Computed values

| Compound | Case | Theory | Remark | Smallest bonded Hf–O distance [Å] | Longest Hf–O bond length [Å] | Substrate–adsorbate bond distance d(Hf–O) [Å] | Substrate–adsorbate bond distance d(Hf–Cl) [Å] |
|---|---|---|---|---|---|---|---|
| a-HfO₂ with OH coverage of 6.7 nm⁻² | surface Hf atom (bonded to 5 O, and to O and Cl of the adsorbate; 3.0 Å below the adsorbate-free surface's top heavy atom) beside reacted SOCl2 (split into ClO2S (with O from the slab, on Hf) and Cl (on Hf)), coverage 0.84 per nm² | r²SCAN+rVV10 | one small patch, and a learned potential made the glass; other products may be lower | 2.04 | 2.23 | 2.16 | 2.81 |